Calculated properties

1. ZnCo3 (P-6m2), neutral V_Zn center, 36-atom cell: r2SCAN+rVV10 mean density of states in a window of roughly ±0.4 eV centred on EF 0.800 states/eV per atom, DOS spin polarization near EF -60.01 %, highest spin moment of any atom 1.925 μB
2. SrRh2Sn2 (P4/nmm), neutral Sr vacancy, 30-atom cell: GGA-PBEsol mean density of states in a window of roughly ±0.4 eV centred on EF 0.541 states/eV per atom
3. Pd3RuSc4 (P4/mmm): GGA-PBEsol (remark: without LO-TO splitting) ω_max(Γ) 315 cm⁻¹
4. InNi4Ca2Sb3 (P-4m2), neutral V_Ni center (site 1 of 3), 30-atom cell: r2SCAN+rVV10 mean density of states in a window of roughly ±0.4 eV centred on EF 0.528 states/eV per atom